| Formula | Symmetry | Case | Functional | Remark | Result |
|---|---|---|---|---|---|
| Pb₄GeSn₃ | #38 | - | HSE06 | - | density of states within about 0.2 eV of the Fermi energy 0.134 states/eV per atom |
| lead mercury selenide Pb₆HgSe₇ | #139 | - | r2SCAN | - | lowest Γ-point phonon frequency excluding acoustic modes (imaginary reported as negative) -43.73 cm-1 |
| W-Ni compound WNi₃ | #139 | - | GAM | - | density of states within about 0.2 eV of the Fermi energy 0.729 states/eV per atom; mean Fermi velocity ⟨vF⟩ 2.814 10⁵ m/s; isotropic shear modulus μ (Hill approximation) 111.8 GPa; modulus of elasticity (Hill average) 288.6 GPa; C11 302.6 GPa; C12 221.2 GPa |
| yttrium scandium indium nitride Y₂ScInN₄ | #123 | under biaxial strain of +3% in the (001) plane, other dimensions fixed | r2SCAN | - | strain energy 28.78 meV per atom; average in-plane stress (tensile positive) 10.46 GPa |
| indium chromium oxide InCrO₂ | #166 | +1% (11-20) biaxial strain | optB88-vdW | doubtful | spin polarization around the Fermi energy 64.71 % |
| Ag5Sn | R32 | - | LDA | - | density of states within about 0.2 eV of the Fermi energy 0.254 states/eV per atom |
| Sn2Nb2O7 | C2/m | - | r2SCAN | - | cell length a 8.043 Å; lattice parameter b 7.209 Å; unit-cell parameter c 5.434 Å; volumetric mass density 5.655 g/cc; mean distance to the closest neighbouring atom 1.928 Å; ∠(a, c) of the conventional cell 93.94 ° |
| YHBrI | #186 | +1% strain applied along the [0001] axis | HSE06+D3 | - | cell volume per atom 25.1 A^3/atom |